First-principles data

## In4Bi3Sb (P-43m)
SCAN results
remark: doubtful: it includes the strain energy of another functional's geometry
ΔH_mix relative to InSb (F-43m) and InBi (F-43m): 2.898 meV/atom